| crystal | symmetry | method | remark | elastic constant C44 [GPa] | ν_H | isotropic aggregate V_P [km s⁻¹] | transverse acoustic velocity v_T in polycrystalline form [km s⁻¹] | elastic Debye temperature θ_D [K] |
|---|---|---|---|---|---|---|---|---|
| Sb3Te2 | R-3m | PET-OMat-S (machine-learned potential) | doubtful: it relaxed to a cell whose proportions differ from the given one's by over 8% | 7.77 | 0.360 | 2.888 | 1.351 | 142.1 |
| Hf₂NiCu₃Al₂ | P3m1 | PET-OMat-S (machine-learned potential) | - | 66.76 | 0.281 | 4.974 | 2.748 | 369.6 |